| Compound | Symmetry | Case | experiment | Method | Remark | Result |
|---|---|---|---|---|---|---|
| tetragonal Ca$_{2}$Pb$_{3}$Sn$_{3}$ | P$\bar{4}$m2 | - | - | LDA | - | density of states N(E) averaged over approximately E$_{F}$ ± 0.4 eV 0.460 states/eV per atom |
| tetragonal Cl$_{3}$PSc$_{2}$ | P4/mmm | Pb-on-Sc substitution, substituted fraction x = 1/8 | - | optB86b-vdW | doubtful | density of states N(E) averaged over approximately E$_{F}$ ± 0.4 eV 0.327 states/eV per atom |
| MoNbS$_{4}$ | - | nanosheet | - | PBEsol | doubtful | density of states N(E) averaged over approximately E$_{F}$ ± 0.4 eV 0.463 states/eV per atom |
| PdNiGe2 | Pmn21 | neutral Ni interstitial, 32-atom cell | - | PBE | - | density of states N(E) averaged over approximately E$_{F}$ ± 0.4 eV 0.311 states/eV per atom |
| Cu | Fm-3m | - | plasma energy 8.76 eV (Drude fit to optical data) | PBE | - | density of states N(E) averaged over approximately E$_{F}$ ± 0.4 eV 0.325 states/eV per atom; direction-averaged ω$_{p}$ 9.269 eV; mean ρ$_{0}$ × λ over crystal directions 6.557 10⁻¹⁶ Ω m² |
| alpha-Sn | - | neutral vacancy, 32 atoms per supercell | - | r2SCAN | - | density of states N(E) averaged over approximately E$_{F}$ ± 0.4 eV 0.303 states/eV per atom |
| SnSiGe2 | R3m | neutral Ge vacancy (next to 3 Si and 1 Sn), 28-atom cell | - | PBE | - | density of states N(E) averaged over approximately E$_{F}$ ± 0.4 eV 0.250 states/eV per atom |
| hexagonal NW | P6$_{3}$mc | (10$\bar{1}$0) facet, film thickness 10.0 Å | - | PBEsol | - | density of states N(E) averaged over approximately E$_{F}$ ± 0.4 eV 0.597 states/eV per atom |
| C15 HfW2 | Fd-3m | Y substituting for Hf, 1 in 8 | - | r2SCAN | - | density of states N(E) averaged over approximately E$_{F}$ ± 0.4 eV 0.474 states/eV per atom |
| orthorhombic Ge$_{4}$Sn | Imm2 | - | - | PBE+D3(BJ) | - | density of states N(E) averaged over approximately E$_{F}$ ± 0.4 eV 0.065 states/eV per atom |
| hexagonal As$_{3}$GaTi$_{2}$ | P$\bar{6}$m2 | neutral Ti-on-Ga antisite, 24 atoms per supercell | - | PBEsol | - | density of states N(E) averaged over approximately E$_{F}$ ± 0.4 eV 0.709 states/eV per atom |
| orthorhombic Se$_{4}$SnTi | Imma | - | - | r2SCAN | - | density of states N(E) averaged over approximately E$_{F}$ ± 0.4 eV 0.282 states/eV per atom |
| niccolite (AsNi) | - | (11$\bar{2}$0) facet, film thickness 7.3 Å | - | r2SCAN | - | density of states N(E) averaged over approximately E$_{F}$ ± 0.4 eV 0.560 states/eV per atom |
| trigonal AlAsGaN | P3m1 | neutral vacant N site, 36 atoms per supercell | - | PBE+D4 | - | density of states N(E) averaged over approximately E$_{F}$ ± 0.4 eV 0.199 states/eV per atom |
| tetragonal Ge$_{3}$LaRh | I4mm | Sn-on-Ge substitution (4-fold site), substituted fraction x = 1/15 | - | r2SCAN | - | density of states N(E) averaged over approximately E$_{F}$ ± 0.4 eV 0.303 states/eV per atom |
| A15 Mo$_{3}$Re | - | - | - | rSCAN | - | density of states N(E) averaged over approximately E$_{F}$ ± 0.4 eV 0.762 states/eV per atom |